Calculated properties

According to r2SCAN+rVV10, monoclinic MoO4Zn (C2/c) has a formation energy per atom of -1.98 eV/atom. Experimentally, MoO4Zn (P-1) has a formation enthalpy of -1139.7 kJ/mol.

According to r²SCAN, monoclinic Au2La4PbPt (Cm) has a formation energy per atom of -0.93 eV/atom.

At the r2SCAN+rVV10 level, orthorhombic Co2MoNbSi2 (Pmn21) shows a formation energy per atom of -0.58 eV/atom.

According to DFT-LDA, rhombohedral F6NbZn (R-3) (remark: doubtful: it includes the strain energy of another functional's geometry) has a formation energy per atom of -2.86 eV/atom.

At the WC level, CaMgMo2O8 (P422) shows a formation energy per atom of -2.54 eV/atom.

At the r²SCAN level, orthorhombic PdPuZn (Imma) (remark: doubtful: it includes the strain energy of another functional's geometry) shows a formation energy per atom of -0.54 eV/atom.

At the r2SCAN+SOC level, tetragonal PdRh3 (P4/mmm) (remark: doubtful: it includes the strain energy of another functional's geometry) shows a formation energy per atom of 0.05 eV/atom.

According to SevenNet-0 (machine-learned potential), monoclinic Ba3Mg2O14Si4Sr (Cm) has a formation energy per atom of -3.01 eV/atom.